Calculated properties

ordered Na0.8Li0.2I (Immm, #71) by HSE06 => theoretical VBM–CBM gap 4.8 eV
LiAg2VO4 (Pc, #7) by HSE06 => theoretical VBM–CBM gap 3.1 eV
RbAlTiO4 (Imm2, #44) by HSE06 => theoretical VBM–CBM gap 5.4 eV
calcium titanium trioxide (R-3, #148) by HSE06 => theoretical VBM–CBM gap 5.4 eV [lab value: CaTiO3 (Pnma): band gap = 3.6 eV (approximate)]
TlBiF6 (R-3, #148) by HSE06 => theoretical VBM–CBM gap 3.2 eV
BaErAgSe3 (Cmcm, #63) by HSE06 (remark: 4f levels left out) => theoretical VBM–CBM gap 2.0 eV
NaCaSiO3(OH) (P2_1, #4) by HSE06 => theoretical VBM–CBM gap 6.3 eV
Cs2TlCrF6 (Fm-3m) by r2SCAN+U => theoretical VBM–CBM gap 4.1 eV
RbNa3SnO3 (P-3, #147) by r2SCAN => theoretical VBM–CBM gap 2.5 eV
Al3AsO6 (P-3, #147) by HSE06 => theoretical VBM–CBM gap 5.4 eV
K2NaAlH6 (Fm-3m, #225) by GW (G0W0 from r2SCAN) => theoretical VBM–CBM gap 5.2 eV
CsLiSnAs2 (I-4m2, #119) by HSE06 => theoretical VBM–CBM gap 0.8 eV